At the DFT (PBE) level, MgAgAs-type YAuPb (110) (14.3 Å slab) shows a surface energy of 1.04 J/m^2.

According to TPSS, lithium bismuthate (112̄0) (R3̄c) (10.9 Å slab) (remark: doubtful: it includes the strain energy of another functional's geometry) has a surface energy of 1.05 J/m^2.